Ni3 Pd1 in Cmmm, No. 65 by DFT-LDA -> theoretical band gap 0.00 eV
Mn2 Nd1 Si2 in I4/mmm, No. 139, -2% uniaxial strain along [001] by r²SCAN -> net magnetic moment 1.46 μB per atom [observed: unstrained Mn2 Nd1 Si2 (ThCr2Si2 type, I4/mmm): saturation moment per atom 1.03 μB (powder, 4.2 K, at 20 kOe, Faraday method)]